Simulation summary

* monoclinic In₂BaTeSe₃ (C2, no. 5): hybrid DFT (HSE06) mean nearest-neighbour (NN) distance of tellurium for a coordination number of 2 2.787 Å, mean nearest-neighbour (NN) distance of selenium for a coordination number of 2 2.612 Å